Computed values

bare rutile TiO2(110), C atom (in C3H9Si; bonded to 3 H and Si; C-Si 1.86 Å; one of 2 alike) of reacted SiMe3Cl (split into C3H9Si (on O) and Cl (on Ti)), coverage 0.87 per nm² | r2SCAN on r2SCAN+rVV10 geometries (remark: other products may be lower) | Bader charge of C (ground state): -0.80 e | Bader charge of C (with the core hole, counting its charge): -1.44 e | adsorbate's gain of Bader electrons with the core hole (which overstates the charge transfer): 0.14
amorphous GaZnO_x (Ga/Zn = 2/1), O atom (neighbours Ga at 1.85 Å (which has 5 O), Zn at 1.88 Å (4 O), Zn at 1.95 Å (4 O)), defect-free, quenched sample 7, 1 eV broadening, energy scale calibrated to ZnO's measured peak | r2SCAN with half a core hole (remark: such values missed their lab check; a learned potential made the glass) | onset of the O K-edge absorption (where the cross-section reaches 0.25 Mb): 532.27 eV | centroid of the O K-edge absorption (over 528 to 548 eV): 539.01 eV | peak energy of the O K-edge absorption (1st of 3 peaks): 535.1 eV | peak energy of the O K-edge absorption (2nd of 3 peaks): 537.4 eV | peak energy of the O K-edge absorption (3rd of 3 peaks): 541.1 eV
OH-terminated α-cristobalite SiO2(101) with 4.9 single Si-OH groups per nm², band of the Si-O stretch of OH bonded to Si (mixed with the bend of OH bonded to Si; motion of the slab's own bonds; the 2nd highest in wavenumber of 3 such; 3 modes per cell) at the reacting site after the step O-H* + SiPh(OMe)3 → O-SiPh(OMe)2* + MeOH, 1.6 nm² cell | rev-vdW-DF2 (remark: not checked against measurements; the product may have lower forms) | infrared intensity (per cell, field normal to the surface): 130 km/mol
hexagonal GaN, complex formed by F at the N position and As at the N position (F_N–As_N), net spin 0 μB at charge +2 and 1 μB at charge +1, in a metastable form at charge +2 | r2SCAN + one-dimensional multiphonon theory with HSE06 coupling (remark: one charge is never the lowest (negative U); from an extrapolated curve; near or past the s-wave limit, so it only shows fast capture; such values missed their lab check badly, and real capture can be far faster) | direct multiphonon capture cross-section at 300 K (electron capture at charge +2): 1.2e-13 cm²
tetragonal SrTiO3 in I4/mcm, Rh on Ti's site, net spin 1 μB at charge 0 and 0 μB at charge -1 | HSE06 (remark: depends on the cell's size; may include a distortion of the host itself; such energies were too low in their lab check) | vertical emission energy if radiative (electron capture at charge 0): 1.24 eV | vertical photoionization energy (electron release from charge -1): 2.91 eV | vertical emission energy if radiative (hole capture at charge -1): 0.44 eV | vertical photoionization energy (hole release from charge 0): 2.11 eV
4H-SiC in #186, complex formed by vanadium at the Si position and Mg at the Si position, 4H polytype, charge +1, spin 1, on the hexagonal site of Si and the quasi-cubic site of Si, about Cs symmetry, nucleus: V with 4 C at 1.82 to 1.97 Å, part of the defect, 3.82 Å from the atom with the most spin | DD-PBE0 on HSE06 geometries (remark: not checked against measurements) | quadrupole coupling eQVzz/h of ⁵¹V: 2.37 MHz
Mo1 Si2 in #139, Zr at the Si position (Zr_Si) | PBEsol on r2SCAN geometries (remark: not checked against measurements; may not be converged with the cell's size) | solution energy (against bulk Zr and bulk Si): 2.20 eV
bare α-Al2O3(0001), band of the antisymmetric Al-O stretch of O bonded to three Al and Hf (mixed with the symmetric Hf-O stretch of O bonded to three Al and Hf; Al-O stretch of O bonded to three Al and Hf; the higher in wavenumber of 2 such; one mode per cell) at the reacting site before the step HfCl3* → HfCl2* + Cl* (earlier: HfCl4 dissociates at its bond to Cl), 1.4 nm² cell | r2SCAN+rVV10 (remark: not checked against measurements; other bonds also changed, which the equation doesn't show) | infrared intensity (per cell, field normal to the surface): 44 km/mol